At the r2SCAN level, C$_{3}$Ta$_{2}$Ti (space group Immm) shows a volume of 10.8 Å³ per atom.
At the r2SCAN level, NiP$_{2}$Zr (space group P4/nmm) shows a bulk modulus of 162 GPa.